formula	space group	case	method	remark	result
tetragonal Fe₄NbPt₅(101) slab	P4/mmm	10.8 Å film	GGA-PBEsol	-	surface energy γ 2.48 J m⁻²
B20 AlPd	-	Cu_{Al} defect, 1 in 16	r²SCAN	-	near-Fermi-level density of states (DOS, window half-width ≈ 0.4 eV) 0.322 states/eV per atom
LiAlSe2	Pna21	(010) surface, 8.3 Å film	r²SCAN	-	electron affinity (EA) 2.94 eV
rhombohedral AuPt₂Ru	R-3m	-	r²SCAN	-	a-axis length 2.782 Å; c-axis length 27.59 Å; mass per unit volume 18.53 g/cm^3; average nearest-neighbor distance 2.715 Å; minimum distance between any two atoms 2.692 Å
orthorhombic H₃MgNi₂(110) slab	Cmce	8.0 Å film	GGA-PBEsol	-	surface energy γ 1.17 J m⁻²
rhombohedral Cu₃SSe₃V	R3m	-	HSE	-	a-axis length 7.853 Å; c-axis length 9.917 Å; mass per unit volume 4.802 g/cm^3; average nearest-neighbor distance 2.274 Å; average distance d_avg from Se to the 4 nearest atoms 2.395 Å
monoclinic Mo₅Sc	C2/m	-	r²SCAN	-	cell volume per atom 16.3 Å3/atom
orthorhombic AlAs₆Ga₃In₂	Pmm2	Se_{As} defect (site 4 of 4), 1 in 12	HSE	doubtful: it includes the strain energy of another functional's geometry	ΔE_sub 0.43 eV
NbVN2	P-6m2	-	r²SCAN	-	near-Fermi-level density of states (DOS, window half-width ≈ 0.4 eV) 0.316 states/eV per atom
cubic Fe₄HfMo	F-43m	Sc_{Hf} defect, 1 in 4	HSE	doubtful: it includes the strain energy of another functional's geometry	ΔE_sub 0.17 eV
monoclinic S₂Y(001) slab	P2₁/c	7.7 Å film	HSE	-	ionization potential 6.90 eV
γ-TiAl	P4/mmm	-	r²SCAN	-	near-Fermi-level density of states (DOS, window half-width ≈ 0.4 eV) 0.824 states/eV per atom
orthorhombic Ge₄SiSn₃	Amm2	V_{Sn}⁰ defect (next to 2 Ge, 1 Si and 1 Sn), 32-atom cell	LDA	doubtful: a label or description may not fit the structure that was computed	near-Fermi-level density of states (DOS, window half-width ≈ 0.4 eV) 0.230 states/eV per atom
monoclinic BaI₂O₆	C2/c	N_{O} defect (site 3 of 3), 1 in 24	r²SCAN	-	ΔE_sub 4.80 eV
orthorhombic La₃NiPt₂Sn₂Zn	Amm2	-	GGA-PBEsol	-	lowest zone-centre optic mode frequency (negative when imaginary) 67.86 cm^-1
cubic Ca₆InO₈	Fm-3m	V_{O}⁰ defect (5-fold site), 30-atom cell	GGA-PBEsol	-	near-Fermi-level density of states (DOS, window half-width ≈ 0.4 eV) 0.000 states/eV per atom
cubic Fe₄MgTi	F-43m	Zr_{Ti} defect, 1 in 4	PBEsol+DMFT	-	largest persistent d-electron local moment in the paramagnet 1.235 Bohr magnetons; largest equal-time local magnetic moment of any d shell 2.122 Bohr magnetons
orthorhombic AlCs₂F₂H₃	Amm2	-	GGA-PBEsol	-	cell volume per atom 19.8 Å3/atom
orthorhombic Au₆Cu₅In₄Pd	Fmmm	-	PET-OMAD-S (machine-learned potential)	-	cell volume per atom 16.0 Å3/atom
Ga2AsSb	I-42d	(110) surface, 8.4 Å film	HSE	-	average nearest-neighbor distance 2.496 Å; slab thickness between the outermost nuclei 6.887 Å; minimum distance between any two atoms 2.423 Å
TiOsRuSi	F-43m	Ga substituting for Si, 1 in 8	BEEF-vdW	-	computed occupied-unoccupied gap 0.000 eV
TaWN	P4/nmm	-	r²SCAN	-	cell volume per atom 12.5 Å3/atom
tetragonal AlLaPtSi₂(100) slab	I4mm	13.0 Å film	r2SCAN+SOC	-	work function 3.94 eV
Sn4GeS5Se5	-	neutral Se-on-S antisite (site 4 of 5) in a sheet, 30-atom cell	r2SCAN+rVV10	-	computed largest energy gap near the Fermi level 0.956 eV; computed occupied-unoccupied gap 0.956 eV